## Ga3AlP4 [P-43m], Sb on P's site, an ordered alloy
HSE06 results
sole stable charge state: 0.00 e